DFT results

- V5Al2C3 in R-3m, (0001) surface: BEEF-vdW, on RPBE's structures adsorption energy ΔE_H calculated with the BEEF-vdW functional -0.92 eV, ΔE_OH* (BEEF-vdW) -1.76 eV, hydrogen adsorption energy minus OH adsorption energy calculated with the BEEF-vdW functional 0.84 eV
- SnSb2Te4 in R-3m: DFT-HSE06 isolated monolayer bandgap (HSE06) 0.89 eV
- Ba3Mg4Sn4 in Immm: DFT-r2SCAN formation energy -0.62 eV/atom
- Ca2Bi2Te5 in P-3m1: DFT-HSE06 calculated energy band gap 1.20 eV
- Ca12PtV7O32 in P1: DFT-r2SCAN density 3.87 g cm⁻³, E_compound − E_competing phases 28 meV atom⁻¹, cohesive energy per atom 5.87 eV/atom
- MnIn31Te16S32 in Cm: r²SCAN+rVV10 modulus of elasticity in shear 13 GPa, Young's modulus 32 GPa
- Mg8Cd7ZnO16 in P-1: r²SCANh formation energy -2.08 eV/atom
- Mn2CoB2 in P4/mbm: DFT-r2SCAN bulk elastic modulus 221 GPa
- V4As3 in C2/m: DFT-r2SCAN modulus of elasticity in shear 80 GPa, Young's modulus 193 GPa
- Hf2Te3 in R-3, (0001) facet: DFT-r2SCAN surface formation energy 0.59 J/m2
- Hf2AsTe2 in R-3m, (0001) surface: r²SCAN+D4 surface formation energy 0.13 J/m2
- lithium lead iodide in P21/m: r²SCAN+rVV10 hydrogenic donor ionization energy ED 119.9 meV, effective Bohr radius of a hydrogenic donor 6.3 Å, static permittivity εs in the screened Coulomb potential of a point charge 10.6